Simulation summary

a-Ga2O3, Ga atom (with a share of the trapped electrons; neighbours O at 1.94, 1.97, 2.01 and 2.04 Å; nearest metal Ga at 2.52 Å; 1.43 Å from the defect) at an O vacancy (charge 0; the missing O was bonded to 3 Ga; nearest metals Ga at 1.4 Å, Ga at 1.7 Å, Ga at 2.3 Å, Ga at 3.3 Å and Ga at 3.4 Å)
functional: r2SCAN meta-GGA
remark: a learned potential made the glass; includes a lasting rearrangement of the glass
gain of s electrons in the atom's sphere (relative to the same atom without the defect): 0.05

amorphous oxide with a metal composition of In:Ga:Zn = 2:3:1, In atom (with a share of the trapped electrons; neighbours O at 2.11, 2.12 and 2.12 Å; nearest metal In at 2.70 Å; 3.25 Å from the defect) at interstitial H (charge -1; as a hydroxyl; nearest metals Ga at 2.4 Å, Ga at 2.5 Å, In at 2.6 Å, Ga at 2.8 Å and In at 3.2 Å)
functional: r2SCAN meta-GGA
remark: a learned potential made the glass; the structure isn't a minimum in HSE06; metals trap two of the electrons, and in HSE06 such forms are almost never as stable as charge +1
gain of s electrons in the atom's sphere (relative to the same atom without the defect): 0.15

non-crystalline In-Ga oxide of metal composition In:Ga = 2:1, In atom (with a share of the trapped electrons; neighbours O at 2.13, 2.19, 2.21 and 2.39 Å; nearest metal Ga at 2.86 Å; 1.9 Å from the defect) at an O vacancy (charge 0; the missing O was bonded to 2 In and 1 Ga; nearest metals Ga at 1.6 Å, In at 1.9 Å, In at 2.6 Å, Ga at 3.1 Å and In at 3.6 Å)
functional: r2SCAN meta-GGA
remark: a learned potential made the glass
gain of s electrons in the atom's sphere (relative to the same atom without the defect): 0.11

amorphous InGaZnO4 (cooled at 270 K/ps), Ga atom (with a share of the trapped electrons; neighbours O at 1.86, 1.86 and 1.87 Å; nearest metal Zn at 2.53 Å; 1.71 Å from the defect) at an O vacancy with one H 2.1 Å away (charge -1; as H on metal; the missing O was bonded to 1 Ga and 3 Zn; the metals nearest to the vacant site are Ga at 1.7 Å, Zn at 1.8 Å, Zn at 2.0 Å, Zn at 2.6 Å and Zn at 2.7 Å)
functional: r2SCAN meta-GGA
remark: a learned potential made the glass; it may ionize in a larger cell; metals trap two of the electrons, and in HSE06 such forms are almost never as stable as charge +1; includes a lasting rearrangement of the glass
gain of s electrons in the atom's sphere (relative to the same atom without the defect): 0.09

amorphous In-Ga-Zn oxide (In:Ga:Zn = 1:1:2), In atom (with a share of the trapped electrons; neighbours O at 2.17, 2.20 and 2.36 Å; nearest metal Zn at 2.91 Å; 2.06 Å from the defect) at an O vacancy holding one H (charge -1; as H on metal; the missing O was bonded to 2 In and 2 Zn; nearest metals Zn at 1.7 Å, Zn at 2.0 Å, In at 2.1 Å, In at 2.1 Å and In at 3.1 Å)
functional: r2SCAN meta-GGA
remark: a learned potential made the glass; it may ionize in a larger cell; metals trap two of the electrons, and in HSE06 such forms are almost never as stable as charge +1
gain of s electrons in the atom's sphere (relative to the same atom without the defect): 0.21

amorphous oxide with a metal composition of In:Ga:Zn = 2:1:3, In atom (with a share of the trapped electrons; neighbours O at 2.18, 2.24, 2.30 and 2.30 Å; nearest metal Zn at 3.05 Å; 1.75 Å from the defect) at an O vacancy (charge 0; the missing O was bonded to 2 In and 1 Zn; nearest metals In at 1.7 Å, In at 2.2 Å, Zn at 2.4 Å, In at 3.0 Å and In at 3.1 Å)
functional: r2SCAN meta-GGA
remark: a learned potential made the glass
gain of s electrons in the atom's sphere (relative to the same atom without the defect): 0.15

amorphous In-Ga oxide (In:Ga = 1:2), Ga atom (with a share of the trapped electrons; neighbours O at 1.87, 1.99 and 2.07 Å; nearest metal In at 2.62 Å; 1.78 Å from the defect) at an O vacancy holding one H (charge -1; as H on metal; the missing O was bonded to 2 In and 1 Ga; nearest metals In at 1.6 Å, Ga at 1.8 Å, In at 2.5 Å, Ga at 3.1 Å and Ga at 3.3 Å)
functional: r2SCAN meta-GGA
remark: a learned potential made the glass; metals trap two of the electrons, and in HSE06 such forms are almost never as stable as charge +1
gain of s electrons in the atom's sphere (relative to the same atom without the defect): 0.16

non-crystalline In-Zn oxide of metal composition In:Zn = 1:3, In atom (with a share of the trapped electrons; neighbours O at 2.16, 2.19 and 2.40 Å; H at 2.00 Å; nearest metal In at 2.84 Å; 1.63 Å from the defect) at an O vacancy holding one H (charge -1; as H on metal; the missing O was bonded to 3 In and 1 Zn; nearest metals In at 1.6 Å, In at 2.0 Å, Zn at 2.3 Å, In at 2.7 Å and In at 3.6 Å)
functional: r2SCAN meta-GGA
remark: a learned potential made the glass; it may ionize in a larger cell; metals trap two of the electrons, and in HSE06 such forms are almost never as stable as charge +1
gain of s electrons in the atom's sphere (relative to the same atom without the defect): 0.12

amorphous oxide with a metal composition of In:Ga:Zn = 10:1:1, In atom (with a share of the trapped electrons; neighbours O at 2.14, 2.20, 2.22 and 2.35 Å; nearest metal In at 2.92 Å; 1.78 Å from the defect) at an O vacancy with one H 2.1 Å away (charge -1; as H on metal; the missing O was bonded to 3 In and 1 Zn; the metals nearest to the vacant site are In at 1.6 Å, In at 1.8 Å, Zn at 2.4 Å, In at 2.8 Å and In at 3.5 Å)
functional: r2SCAN meta-GGA
remark: a learned potential made the glass; it may ionize in a larger cell; metals trap two of the electrons, and in HSE06 such forms are almost never as stable as charge +1
gain of s electrons in the atom's sphere (relative to the same atom without the defect): 0.10

non-crystalline Ga-Zn oxide of metal composition Ga:Zn = 1:5, Ga atom (with a share of the trapped electrons; neighbours O at 1.85, 1.89 and 1.92 Å; nearest metal Zn at 2.47 Å; 4.17 Å from the defect) at interstitial H (charge -1; as a hydroxyl; nearest metals Zn at 2.4 Å, Ga at 2.4 Å, Zn at 2.5 Å, Zn at 2.7 Å and Zn at 2.7 Å)
functional: r2SCAN meta-GGA
remark: a learned potential made the glass; metals trap two of the electrons, and in HSE06 such forms are almost never as stable as charge +1; includes a lasting rearrangement of the glass
gain of s electrons in the atom's sphere (relative to the same atom without the defect): 0.09

non-crystalline In-Ga oxide of metal composition In:Ga = 3:1, In atom (with a share of the trapped electrons; neighbours O at 2.13, 2.17, 2.18 and 2.25 Å; nearest metal In at 3.07 Å; 1.74 Å from the defect) at an O vacancy (charge 0; the missing O was bonded to 4 In; nearest metals In at 1.7 Å, In at 2.2 Å, In at 2.4 Å, In at 2.8 Å and In at 3.3 Å)
functional: r2SCAN meta-GGA
remark: a learned potential made the glass; it may ionize in a larger cell
gain of s electrons in the atom's sphere (relative to the same atom without the defect): 0.11

non-crystalline In-Zn oxide of metal composition In:Zn = 1:5, Zn atom (with a share of the trapped electrons; neighbours O at 1.95 and 1.95 Å; nearest metal In at 2.60 Å; 4.07 Å from the defect) at interstitial H (charge -1; as a hydroxyl; nearest metals Zn at 2.5 Å, Zn at 2.5 Å, Zn at 2.6 Å, Zn at 2.7 Å and In at 2.9 Å)
functional: r2SCAN meta-GGA
remark: a learned potential made the glass; it may ionize in a larger cell; metals trap two of the electrons, and in HSE06 such forms are almost never as stable as charge +1; includes a lasting rearrangement of the glass
gain of s electrons in the atom's sphere (relative to the same atom without the defect): 0.15

non-crystalline In-Zn oxide of metal composition In:Zn = 1:2, In atom (with a share of the trapped electrons; neighbours O at 2.17, 2.20, 2.23, 2.24 and 2.24 Å; nearest metal Zn at 3.17 Å; 2.1 Å from the defect) at an O vacancy (charge 0; the missing O was bonded to 2 In and 2 Zn; nearest metals Zn at 1.7 Å, In at 2.1 Å, In at 2.1 Å, Zn at 2.7 Å and Zn at 3.3 Å)
functional: r2SCAN meta-GGA
remark: a learned potential made the glass; it may ionize in a larger cell
gain of s electrons in the atom's sphere (relative to the same atom without the defect): 0.05

amorphous In-Ga oxide (In:Ga = 1:1), Ga atom (with a share of the trapped electrons; neighbours O at 1.89, 1.89 and 1.96 Å; nearest metal Ga at 2.66 Å; 1.53 Å from the defect) at an O vacancy (charge 0; the missing O was bonded to 3 Ga; nearest metals Ga at 1.5 Å, Ga at 1.6 Å, Ga at 2.4 Å, In at 3.4 Å and Ga at 3.4 Å)
functional: r2SCAN meta-GGA
remark: a learned potential made the glass
gain of s electrons in the atom's sphere (relative to the same atom without the defect): 0.09

amorphous oxide with a metal composition of In:Ga:Zn = 1:2:1, Ga atom (with a share of the trapped electrons; neighbours O at 1.86, 1.88 and 1.91 Å; nearest metal In at 2.76 Å; 1.31 Å from the defect) at an O vacancy with one H 3.9 Å away (charge -1; as H on metal; the missing O was bonded to 2 Ga and 1 Zn; the metals nearest to the vacant site are Ga at 1.3 Å, Ga at 2.1 Å, In at 2.1 Å, Ga at 3.3 Å and Ga at 3.4 Å)
functional: r2SCAN meta-GGA
remark: a learned potential made the glass; metals trap two of the electrons, and in HSE06 such forms are almost never as stable as charge +1
gain of s electrons in the atom's sphere (relative to the same atom without the defect): 0.08

amorphous Ga-Zn oxide (Ga:Zn = 5:1), Ga atom (with a share of the trapped electrons; neighbours O at 1.84, 1.89 and 1.93 Å; nearest metal Ga at 2.39 Å; 2.46 Å from the defect) at an O vacancy holding one H (charge -1; as H on metal; the missing O was bonded to 3 Ga; nearest metals Ga at 1.9 Å, Ga at 2.0 Å, Ga at 2.5 Å, Ga at 2.9 Å and Zn at 3.0 Å)
functional: r2SCAN meta-GGA
remark: a learned potential made the glass; metals trap two of the electrons; includes a lasting rearrangement of the glass
gain of s electrons in the atom's sphere (relative to the same atom without the defect): 0.10